Computed values

Compound & Space group & Theory & Calculated onset above band gap [eV] & Onset of direct absorption at 10 per μm [eV] & Direct absorption at 589 nm [per μm] & Efficiency of an ideal solar cell 0.5 μm thick by direct absorption [%] \\
\hline
Ag1 Cd1 K1 Se2 & Cmme & r2SCAN+rVV10 shifted to the HSE06 gap & 0.67 & 3.26 & 0.00 & 6.1 \\
Mn6 O16 Zn3 & P21 & r2SCAN+U shifted to the HSE06 gap & 0.03 & 1.54 & 30 & 31.4 \\